Relaxed structures from a DFT study of these cases:
- an O vacancy with added H near the interface of Al2O3 on Ga-terminated GaAs(001)
- an O vacancy near the interface of Al2O3 on Ga-terminated GaAs(001)

They can include metastable forms and reference structures, such as a clean host or a free molecule. Learned potentials proposed many of the starting structures, and made any amorphous part.

A periodic cell (Al56As48Ga56H3O94, charge -1), relaxed in r2SCAN:
257
Lattice="11.3358 0 0 0 11.3358 0 -0.0466 0.1965 31.2178" pbc="T T T"
Ga 8.657 8.712 0.17
Ga 2.565 8.832 0.232
Ga 8.152 2.76 0.271
O 1.717 4.096 0.267
Ga 5.784 5.522 0.336
Ga 0.124 11.266 0.318
Ga 5.26 0.483 0.493
Ga 2.859 2.914 0.986
As 9.816 4.3 1.381
As 1.262 7.159 1.472
As 7.067 7.273 1.491
As 4.104 10.058 1.698
As 9.897 10.064 1.743
As 1.341 1.335 1.913
As 6.964 1.461 1.877
As 4.368 4.446 1.959
Ga 8.466 5.743 2.917
Ga 11.225 2.97 2.985
Ga 2.696 5.847 3.038
Ga 5.616 8.611 3.001
Ga 11.302 8.537 3.052
Ga 8.453 0.048 3.199
Ga 5.705 2.968 3.332
Ga 2.791 11.346 3.293
As 1.337 4.346 4.443
As 9.86 7.122 4.439
As 9.86 1.561 4.498
As 4.179 7.224 4.451
As 7.009 9.955 4.527
As 4.212 1.503 4.606
As 7.147 4.431 4.562
As 1.336 9.918 4.579
Ga 11.274 0.096 5.905
Ga 2.749 2.941 5.933
Ga 11.28 5.744 5.899
Ga 5.607 5.801 5.889
Ga 8.458 8.531 5.907
Ga 5.638 0.072 5.979
Ga 8.492 2.949 5.967
Ga 2.806 8.568 5.967
As 1.357 1.489 7.343
As 7.064 1.516 7.345
As 4.21 4.358 7.304
As 1.377 7.142 7.332
As 9.874 9.989 7.302
As 9.905 4.339 7.369
As 7.028 7.161 7.351
As 4.211 9.992 7.369
Ga 8.485 0.078 8.737
Ga 5.621 2.932 8.741
Ga 11.319 8.598 8.739
Ga 2.786 0.068 8.772
Ga 11.29 2.899 8.783
Ga 2.799 5.742 8.752
Ga 8.454 5.735 8.768
Ga 5.633 8.585 8.786
As 4.227 1.486 10.141
As 1.405 4.303 10.145
As 9.911 7.162 10.123
As 7.086 10.008 10.147
As 9.88 1.466 10.191
As 7.038 4.317 10.188
As 4.183 7.179 10.175
As 1.378 9.996 10.212
Ga 0 5.744 11.536
Ga 8.53 8.593 11.54
Ga 5.671 0.084 11.556
Ga 2.786 2.859 11.563
Ga 8.439 2.86 11.617
Ga 5.608 5.768 11.575
Ga 11.312 0.091 11.657
Ga 2.786 8.565 11.667
As 4.169 4.305 12.916
As 9.937 4.296 12.903
As 7.073 7.225 12.897
As 1.35 7.104 13.048
As 4.274 10.039 12.982
As 9.921 9.951 13.04
As 7.024 1.443 13.071
As 1.405 1.509 13.069
Ga 8.523 5.773 14.195
Ga 5.507 2.917 14.384
Ga 2.744 5.59 14.434
Ga 5.738 8.662 14.388
Ga 0.016 3.032 14.474
Ga 11.3 8.528 14.533
Ga 8.484 11.315 14.471
Ga 2.888 11.423 14.459
As 7.097 4.354 15.523
As 4.367 7.04 15.517
As 9.973 1.44 15.77
As 9.806 6.999 15.826
As 1.666 9.817 15.839
As 4.083 1.658 15.955
As 7.09 9.98 16.034
As 1.25 4.463 16.053
Ga 8.301 2.812 16.869
Ga 0.301 0.108 16.984
Ga 5.762 5.735 16.987
Ga 5.772 0.403 17.17
Ga 3.149 8.138 17.241
Ga 8.165 8.034 17.305
Ga 2.292 2.773 17.576
Ga 0.142 6.446 17.718
H 2.065 7.089 17.706
O 7.001 1.748 17.846
H 4.967 4.775 17.927
O 6.667 7.116 17.944
O 1.253 1.252 18.198
O 8.69 3.666 18.438
O 11.081 10.421 18.434
O 4.417 8.472 18.571
O 4.739 11.224 18.634
Al 10.959 8.704 18.798
O 11.25 5.035 18.95
O 9.204 8.185 18.909
O 2.802 3.871 19.011
O 2.177 10.06 19.414
Al 7.523 2.423 19.467
Al 5.814 7.634 19.534
Al 1.04 11.338 19.613
Al 10.006 3.859 19.676
Al 3.842 9.746 19.706
Al 5.194 0.75 20.051
O 6.357 3.769 20.053
Al 4.346 4.031 20.079
Al 1.348 4.726 20.134
O 4.865 6.037 20.165
O 6.899 0.751 20.292
O 9.101 2.301 20.307
O 1.822 6.596 20.27
O 0.302 3.151 20.392
O 7.292 6.888 20.427
O 6.132 9.293 20.477
Al 8.788 7.745 20.627
O 11.205 8.572 20.589
O 4.337 2.197 20.665
Al 7.209 5.175 20.801
O 10.85 11.292 20.805
O 9.014 4.883 20.868
Al 3.424 6.681 20.997
O 1.807 0.927 21.078
O 3.846 8.416 21.071
O 4.28 10.978 21.147
Al 7.312 10.527 21.224
O 3.041 4.652 21.277
O 8.704 9.386 21.258
Al 9.706 1.151 21.382
Al 0.52 7.072 21.4
Al 10.389 9.805 21.618
Al 0.87 2.246 21.742
O 0.282 5.293 21.687
Al 3.395 1.122 21.767
O 9.816 7.12 22.075
O 8.508 0.306 22.249
Al 5.002 9.293 22.159
Al 9.954 5.265 22.4
O 6.704 5.202 22.517
O 10.727 1.855 22.667
O 2.082 2.829 22.892
O 3.492 6.577 22.887
O 6.424 10.358 22.862
Al 2.902 4.526 23.044
O 0.997 7.701 23.009
O 5.994 7.89 23.021
O 6.627 2.134 23.268
O 8.98 3.871 23.339
Al 5.342 6.208 23.305
O 3.946 0.864 23.43
O 10.719 9.719 23.355
Al 7.192 3.811 23.512
O 3.666 9.426 23.535
O 4.562 4.404 23.617
Al 7.61 0.379 23.77
Al 10.597 7.623 23.832
Al 2.602 7.942 23.768
Al 9.803 2.481 24.037
O 10.599 5.834 24.046
Al 7.082 8.906 24.059
O 1.463 0.724 24.307
Al 5.28 1.642 24.262
Al 3.043 10.909 24.429
Al 0.349 10.708 24.483
Al 1.5 2.616 24.645
O 1.975 4.506 24.605
O 8.197 10.221 24.586
O 8.745 7.836 24.684
O 8.714 1.421 24.867
O 11.117 3.105 25.005
O 1.729 9.712 25.008
O 5.255 6.306 25.065
O 6.37 0.535 25.222
O 6.762 4.223 25.163
Al 4.948 4.479 25.39
Al 10.857 4.831 25.422
O 4.614 2.669 25.503
O 2.304 7.218 25.47
Al 9.445 9.409 25.498
O 10.985 8.181 25.584
O 6.066 8.98 25.608
O 10.576 10.801 25.837
O 3.944 11.406 25.921
Al 2.22 5.508 26.05
Al 1.302 8.49 26.224
O 9.363 5.145 26.349
Al 5.82 7.355 26.322
Al 7.75 1.181 26.432
O 1.996 2.333 26.401
Al 5.61 10.546 26.359
Al 8.937 7.123 26.5
Al 3.664 1.737 26.599
Al 7.566 4.594 26.704
O 3.734 4.895 26.667
O 0.596 5.275 26.776
O 7.308 6.526 26.8
O 7.896 2.811 27.061
O 8.847 8.936 27.101
O 6.646 0.176 27.619
O 4.595 7.253 27.587
Al 10.508 11.105 27.563
O 9.042 0.7 27.817
Al 0.837 2.316 27.794
O 6.042 4.55 27.822
O 2.061 9.036 27.752
O 4.8 9.86 27.84
O 0.673 0.572 28.033
O 10.654 3.179 28.012
O 9.907 6.936 28.007
Al 10.383 5.2 28.112
O 4.331 1.696 28.209
Al 4.505 5.559 28.275
Al 8.992 2.683 28.446
Al 3.721 8.558 28.382
O 10.984 9.717 28.519
O 8.629 4.535 28.789
Al 9.63 8.567 28.767
Al 4.826 11.336 28.764
Al 1.403 10.37 28.917
O 1.842 2.852 29.139
O 3.045 5.385 29.155
Al 7.679 11.472 29.219
Al 6.95 4.886 29.306
O 3.008 11.308 29.29
Al 3.126 1.734 29.535
O 0.098 5.372 29.59
O 5.691 6.073 29.744
O 8.405 9.856 29.72
Al 1.705 4.591 29.81
O 8.269 1.864 29.889
O 3.497 8.49 30.061
O 5.997 11.464 30.086
H 10.761 0.973 30.408
O 9.776 7.743 30.477
O 1.162 10.152 30.703
O 6.883 4.235 30.936
O 3.938 1.986 31.054
Ga 10.849 6.28 31.144

A periodic cell (Al56As48Ga56H3O94, net moment 1 μB), relaxed in r2SCAN:
257
Lattice="11.3358 0 0 0 11.3358 0 -0.0466 0.1965 31.2178" pbc="T T T"
Ga 8.662 8.7 0.162
Ga 2.568 8.823 0.236
Ga 8.158 2.748 0.266
O 1.724 4.089 0.258
Ga 5.788 5.507 0.324
Ga 0.126 11.258 0.311
Ga 5.264 0.474 0.499
Ga 2.857 2.907 0.989
As 9.812 4.293 1.381
As 1.256 7.153 1.473
As 7.059 7.267 1.482
As 4.098 10.054 1.704
As 9.89 10.061 1.737
As 1.331 1.333 1.912
As 6.962 1.461 1.879
As 4.365 4.445 1.955
Ga 8.453 5.739 2.911
Ga 11.213 2.962 2.988
Ga 2.687 5.842 3.036
Ga 11.288 8.533 3.048
Ga 5.604 8.602 3
Ga 8.443 0.04 3.197
Ga 5.694 2.966 3.33
Ga 2.776 11.344 3.293
As 1.32 4.345 4.444
As 9.841 7.121 4.438
As 9.841 1.558 4.503
As 4.158 7.223 4.458
As 6.991 9.953 4.527
As 4.194 1.504 4.607
As 7.13 4.432 4.563
As 1.314 9.921 4.578
Ga 11.251 0.093 5.908
Ga 2.727 2.941 5.932
Ga 11.258 5.743 5.896
Ga 5.584 5.797 5.89
Ga 8.434 8.527 5.905
Ga 5.614 0.07 5.977
Ga 8.466 2.947 5.967
Ga 2.777 8.572 5.967
As 1.329 1.494 7.347
As 4.181 4.359 7.313
As 1.341 7.151 7.337
As 9.842 9.99 7.308
As 7.032 1.518 7.351
As 9.873 4.344 7.371
As 6.999 7.163 7.356
As 4.179 9.998 7.374
Ga 8.447 0.075 8.736
Ga 5.582 2.927 8.748
Ga 2.77 5.758 8.746
Ga 11.271 8.594 8.748
Ga 2.754 0.078 8.776
Ga 11.255 2.904 8.777
Ga 8.418 5.735 8.77
Ga 5.597 8.588 8.782
As 1.358 4.332 10.133
As 4.185 1.494 10.168
As 9.839 1.47 10.191
As 6.996 4.321 10.198
As 4.157 7.184 10.187
As 9.841 7.175 10.151
As 1.342 9.995 10.211
As 7.034 10.015 10.154
Ga 2.738 2.908 11.546
Ga 11.286 5.757 11.528
Ga 5.621 0.073 11.577
Ga 11.266 0.084 11.636
Ga 8.386 2.851 11.61
Ga 5.578 5.775 11.593
Ga 8.432 8.594 11.57
Ga 2.76 8.584 11.663
As 4.124 4.33 12.94
As 9.881 4.302 12.896
As 1.361 1.531 13.02
As 1.313 7.117 13.036
As 6.973 7.245 12.986
As 4.239 10.025 13.027
As 9.851 9.962 13.032
As 6.975 1.444 13.088
Ga 8.441 5.74 14.186
Ga 2.842 0.142 14.41
Ga 5.466 2.93 14.388
Ga 11.255 2.962 14.41
Ga 2.762 5.697 14.437
Ga 11.304 8.595 14.472
Ga 8.418 11.303 14.486
Ga 5.551 8.586 14.552
As 6.992 4.41 15.554
As 9.873 1.464 15.789
As 9.745 7.057 15.768
As 1.583 9.929 15.774
As 1.314 4.31 15.943
As 4.052 7.15 15.858
As 4.083 1.635 15.97
As 7.046 9.956 16.071
Ga 8.23 2.873 16.869
Ga 0.246 0.17 16.951
Ga 5.635 5.774 17.036
Ga 5.793 0.415 17.215
Ga 11.257 5.851 17.263
Ga 8.144 8.029 17.326
Ga 2.355 2.722 17.594
Ga 2.791 8.523 17.72
O 6.992 1.782 17.872
H 0.491 7.482 17.91
H 5.024 4.701 18.019
O 6.674 7.093 17.969
O 1.27 1.235 18.185
O 8.709 3.687 18.436
O 11.191 10.37 18.403
O 4.469 8.502 18.632
O 4.801 11.285 18.707
Al 11.011 8.691 18.796
O 11.209 5.058 18.915
O 9.337 8.041 18.864
O 2.799 3.894 18.99
O 2.363 10.041 19.292
Al 7.547 2.441 19.484
Al 5.832 7.634 19.548
Al 1.138 11.297 19.564
Al 10.014 3.856 19.685
Al 4.059 9.806 19.798
Al 5.224 0.84 20.124
O 6.396 3.789 20.066
Al 4.375 4.081 20.057
Al 1.376 4.755 20.1
O 4.893 6.061 20.179
O 1.865 6.626 20.225
O 6.935 0.789 20.327
O 9.135 2.307 20.304
O 0.336 3.176 20.352
O 7.32 6.917 20.434
O 6.109 9.336 20.479
Al 8.848 7.712 20.604
O 11.292 8.583 20.554
O 4.348 2.272 20.701
Al 7.236 5.196 20.808
O 10.901 11.284 20.753
O 9.043 4.912 20.859
O 1.859 0.906 21.017
Al 3.453 6.709 21.017
O 3.867 8.45 21.138
O 8.745 9.39 21.136
Al 7.343 10.533 21.221
O 4.315 11.054 21.202
O 3.058 4.687 21.259
Al 9.75 1.133 21.352
Al 0.573 7.083 21.39
O 0.308 5.312 21.63
Al 10.419 9.808 21.584
Al 0.907 2.23 21.676
Al 3.394 1.209 21.829
O 9.875 7.145 22.052
O 8.576 0.269 22.237
Al 5.045 9.287 22.241
Al 9.994 5.273 22.388
O 6.754 5.212 22.523
O 10.777 1.853 22.621
O 2.17 2.767 22.821
O 3.543 6.571 22.896
O 6.483 10.349 22.867
Al 2.973 4.508 23.023
O 1.054 7.698 22.995
O 6.048 7.885 23.038
O 6.678 2.122 23.265
O 9.028 3.865 23.312
Al 5.389 6.201 23.321
O 10.767 9.707 23.313
O 3.987 0.873 23.47
Al 7.236 3.805 23.508
O 4.621 4.39 23.613
O 3.731 9.42 23.588
Al 7.666 0.359 23.767
Al 10.649 7.629 23.822
Al 2.649 7.938 23.783
Al 9.848 2.466 24.004
O 10.647 5.833 24.019
Al 7.145 8.878 24.092
O 1.496 0.707 24.283
Al 5.342 1.633 24.282
Al 0.385 10.686 24.469
Al 3.087 10.907 24.456
Al 1.547 2.59 24.616
O 2.026 4.464 24.556
O 8.258 10.204 24.58
O 8.779 7.819 24.682
O 8.768 1.408 24.847
O 11.164 3.097 24.96
O 1.768 9.699 25.004
O 5.293 6.298 25.075
O 6.426 0.512 25.22
O 6.814 4.225 25.154
Al 5.001 4.468 25.402
Al 10.874 4.816 25.398
O 4.682 2.661 25.522
O 2.328 7.197 25.46
Al 9.489 9.391 25.513
O 11.025 8.183 25.564
O 6.115 8.969 25.624
O 10.618 10.787 25.827
O 3.988 11.402 25.943
Al 2.246 5.478 26.016
Al 1.339 8.477 26.226
O 9.391 5.139 26.326
Al 5.851 7.345 26.339
Al 7.797 1.161 26.426
O 2.034 2.32 26.378
Al 5.651 10.535 26.379
Al 8.96 7.103 26.502
Al 3.708 1.74 26.608
O 3.753 4.877 26.648
Al 7.602 4.578 26.71
O 0.627 5.249 26.739
O 7.336 6.513 26.815
O 7.925 2.793 27.044
O 8.874 8.916 27.1
O 4.61 7.241 27.584
Al 10.546 11.1 27.556
O 6.685 11.501 27.62
O 2.091 9.027 27.75
O 9.082 0.696 27.804
Al 0.867 2.31 27.775
O 6.052 4.535 27.799
O 4.833 9.845 27.855
O 0.709 0.565 28.021
O 10.678 3.172 27.989
O 9.95 6.924 27.992
Al 10.408 5.183 28.098
O 4.354 1.686 28.225
Al 4.512 5.545 28.263
Al 9.018 2.664 28.433
Al 3.746 8.545 28.392
O 11.011 9.707 28.508
O 8.634 4.525 28.751
Al 9.659 8.554 28.766
Al 4.834 11.321 28.78
Al 1.427 10.359 28.918
O 1.862 2.845 29.126
O 3.047 5.38 29.133
Al 7.695 11.462 29.224
Al 6.956 4.869 29.29
O 3.025 11.297 29.297
Al 3.138 1.725 29.541
O 0.106 5.354 29.581
O 5.693 6.049 29.729
O 8.427 9.847 29.713
Al 1.717 4.582 29.801
O 8.287 1.854 29.879
O 3.507 8.481 30.069
O 6.012 11.455 30.093
H 10.773 0.962 30.393
O 9.784 7.729 30.468
O 1.171 10.145 30.702
O 6.898 4.225 30.921
O 3.941 1.976 31.063
Ga 10.857 6.262 31.139

A periodic cell (Al56As48Ga56H3O94, charge +1), relaxed in r2SCAN:
257
Lattice="11.3358 0 0 0 11.3358 0 -0.0466 0.1965 31.2178" pbc="T T T"
Ga 8.66 8.698 0.171
Ga 2.568 8.815 0.244
Ga 8.163 2.738 0.271
O 1.746 4.094 0.268
Ga 0.122 11.242 0.33
Ga 5.791 5.489 0.351
Ga 5.269 0.463 0.505
Ga 2.864 2.899 1.003
As 9.823 4.275 1.389
As 1.268 7.133 1.481
As 7.073 7.247 1.496
As 4.11 10.035 1.71
As 9.9 10.034 1.757
As 1.344 1.312 1.92
As 6.978 1.436 1.882
As 4.379 4.419 1.982
Ga 8.467 5.711 2.924
Ga 11.225 2.937 2.995
Ga 2.697 5.817 3.049
Ga 5.615 8.578 3.008
Ga 11.305 8.503 3.061
Ga 8.455 11.35 3.209
Ga 5.714 2.932 3.344
Ga 2.792 11.32 3.3
As 9.864 1.522 4.514
As 1.339 4.307 4.456
As 9.865 7.082 4.453
As 4.179 7.189 4.469
As 7.011 9.918 4.54
As 4.219 1.466 4.622
As 7.154 4.394 4.578
As 1.341 9.885 4.589
Ga 11.276 0.051 5.914
Ga 2.751 2.901 5.941
Ga 11.279 5.696 5.909
Ga 5.606 5.758 5.896
Ga 8.458 8.487 5.912
Ga 8.493 2.905 5.979
Ga 2.803 8.532 5.978
Ga 5.639 11.365 5.989
As 4.213 4.312 7.324
As 1.375 7.093 7.347
As 9.877 9.938 7.318
As 1.361 1.443 7.358
As 7.069 1.467 7.366
As 9.902 4.29 7.393
As 7.029 7.114 7.365
As 4.215 9.946 7.39
Ga 11.301 8.526 8.747
Ga 8.489 11.358 8.745
Ga 11.291 2.843 8.79
Ga 5.618 2.877 8.751
Ga 2.805 5.703 8.758
Ga 8.438 5.677 8.778
Ga 5.64 8.538 8.794
Ga 2.784 11.356 8.78
As 4.234 1.425 10.166
As 9.884 1.403 10.214
As 1.404 4.263 10.152
As 7.023 4.263 10.221
As 4.204 7.126 10.202
As 9.876 7.102 10.159
As 1.381 9.915 10.209
As 7.097 9.95 10.174
Ga 2.795 2.827 11.543
Ga 11.307 5.671 11.533
Ga 8.428 2.794 11.617
Ga 5.607 5.717 11.618
Ga 8.491 8.518 11.59
Ga 11.303 11.313 11.635
Ga 5.687 11.358 11.572
Ga 2.808 8.523 11.662
As 9.919 4.223 12.926
As 1.429 1.407 12.994
As 4.156 4.252 12.967
As 1.343 7.052 13.026
As 7.041 7.163 13.015
As 4.311 9.964 13.023
As 7.033 1.381 13.104
As 9.91 9.865 13.081
Ga 8.541 5.708 14.252
Ga 2.981 0.128 14.405
Ga 11.289 2.78 14.357
Ga 5.56 2.896 14.401
Ga 2.666 5.543 14.411
Ga 0.034 8.478 14.524
Ga 5.657 8.562 14.536
Ga 8.432 11.192 14.501
As 7.106 4.329 15.611
As 4.191 6.914 15.702
As 1.711 9.9 15.745
As 9.938 1.296 15.781
As 1.227 4.147 15.915
As 9.823 7.006 15.866
As 4.162 1.655 15.995
As 7.09 9.89 16.145
Ga 8.42 2.805 16.899
Ga 0.346 11.431 16.991
Ga 5.734 5.667 17.093
Ga 5.833 0.401 17.237
Ga 10.802 5.235 17.234
Ga 3.067 8.357 17.223
Ga 8.237 7.964 17.462
Ga 2.389 2.756 17.58
O 7.113 1.842 17.942
O 9.485 3.951 17.942
O 6.611 7.094 17.979
H 1.541 7.88 18.014
H 5.038 4.626 18.053
O 1.335 1.273 18.183
O -0.001 10.377 18.469
O 4.31 8.499 18.59
O 4.709 11.276 18.679
O 9.338 7.879 18.891
O 2.797 3.957 18.973
O -0.017 5.27 19.002
Al 0.852 8.97 19.116
Al 1.071 0.178 19.634
Al 7.353 2.309 19.644
Al 10.106 3.962 19.649
Al 5.802 7.636 19.555
O 2.198 10.068 19.559
Al 3.967 9.781 19.805
Al 4.329 4.14 20.041
Al 5.075 0.806 20.123
O 9.063 2.392 20.08
O 6.442 3.815 20.056
Al 1.391 4.846 20.096
O 4.836 6.069 20.159
O 0.328 3.21 20.293
O 1.833 6.743 20.296
O 6.79 0.766 20.355
O 6.058 9.358 20.404
O 7.275 6.942 20.483
Al 8.851 7.728 20.546
O 4.321 2.31 20.691
O 0.048 8.669 20.654
O 10.838 11.405 20.718
O 9.049 4.914 20.821
Al 7.251 5.225 20.837
O 1.814 1.039 21.049
Al 3.427 6.73 21.056
O 3.881 8.453 21.128
O 8.73 9.407 21.132
Al 7.306 10.506 21.201
O 4.198 11.063 21.208
Al 9.682 1.266 21.261
O 3.018 4.736 21.263
Al 0.497 7.097 21.462
Al 10.398 9.889 21.54
Al 0.867 2.366 21.699
O 0.324 5.288 21.682
Al 3.342 1.294 21.876
O 9.9 7.146 22.012
O 8.517 0.366 22.151
Al 5.002 9.306 22.268
Al 9.98 5.28 22.392
O 10.694 1.986 22.546
O 6.723 5.231 22.529
O 2.16 2.825 22.844
O 6.453 10.366 22.83
O 3.507 6.603 22.922
O 6.015 7.909 23.04
Al 2.937 4.58 23.051
O 1.013 7.694 23.065
O 6.64 2.155 23.256
O 8.978 3.902 23.297
Al 5.367 6.226 23.344
O 10.752 9.782 23.277
O 3.969 0.901 23.478
Al 7.195 3.834 23.527
O 4.59 4.431 23.625
O 3.693 9.44 23.592
Al 7.649 0.392 23.729
Al 10.612 7.648 23.843
Al 2.603 7.967 23.834
Al 9.812 2.513 23.994
O 10.597 5.852 24.027
Al 7.136 8.888 24.087
O 1.466 0.744 24.269
Al 5.324 1.651 24.299
O 8.251 10.228 24.524
Al 0.359 10.716 24.459
Al 3.059 10.935 24.464
Al 1.53 2.628 24.642
O 1.994 4.51 24.586
O 8.76 7.847 24.664
O 8.748 1.43 24.817
O 11.14 3.126 24.944
O 1.74 9.727 25.014
O 5.274 6.328 25.091
O 6.418 0.525 25.202
O 6.79 4.252 25.167
Al 4.981 4.495 25.423
Al 10.862 4.844 25.409
O 4.661 2.686 25.529
O 2.304 7.23 25.505
Al 9.459 9.427 25.511
O 10.992 8.216 25.569
O 6.112 8.992 25.62
O 10.594 10.816 25.822
O 3.975 11.43 25.939
Al 2.226 5.51 26.06
O 9.375 5.161 26.33
Al 1.302 8.513 26.252
Al 7.789 1.174 26.417
O 2.015 2.341 26.39
Al 5.844 7.372 26.354
Al 5.641 10.556 26.38
Al 8.95 7.125 26.509
Al 3.692 1.762 26.621
Al 7.591 4.599 26.725
O 3.738 4.897 26.663
O 0.601 5.272 26.758
O 7.326 6.535 26.815
O 7.917 2.808 27.029
O 8.851 8.936 27.093
O 6.685 0.175 27.605
O 4.611 7.26 27.6
Al 10.539 11.119 27.556
O 9.074 0.713 27.793
Al 0.855 2.324 27.798
O 6.036 4.552 27.802
O 2.078 9.05 27.763
O 4.814 9.864 27.846
O 0.7 0.579 28.031
O 10.665 3.185 27.992
O 9.936 6.945 27.998
Al 10.392 5.201 28.11
O 4.34 1.693 28.233
Al 4.496 5.566 28.283
Al 9.004 2.673 28.427
Al 3.733 8.56 28.396
O 10.999 9.718 28.497
O 8.611 4.536 28.741
Al 9.643 8.573 28.773
Al 4.807 11.325 28.793
Al 1.413 10.371 28.934
O 1.859 2.86 29.138
O 3.001 5.426 29.11
Al 7.683 11.467 29.22
Al 6.934 4.861 29.303
O 3.008 11.309 29.313
Al 3.13 1.737 29.557
O 0.086 5.354 29.597
O 8.421 9.853 29.715
Al 1.706 4.598 29.813
O 5.662 6.028 29.755
O 8.277 1.859 29.872
O 3.515 8.5 30.073
O 6.004 11.454 30.086
H 10.758 0.942 30.415
O 9.782 7.736 30.473
O 1.16 10.129 30.711
O 6.9 4.216 30.933
O 3.949 1.973 31.073
Ga 10.847 6.269 31.153
